Task: estimate the DFT (r2SCAN) result for interstitial Mo at the 90° Shockley partial in Si [Fd-3m] (Burgers vector 1/6⟨112⟩, line along ⟨110⟩, glide plane (111), core structure: glide set, with the double-period reconstruction, one defect per 15.4 Å of line) (remark: this method missed its lab check).
Answer: segregation energy to the dislocation with E_F at VBM + 0.07 eV, sign chosen so that positive means attraction 0.40 eV and segregation energy to the dislocation with E_F at VBM + 0.59 eV, sign chosen so that positive means attraction 0.39 eV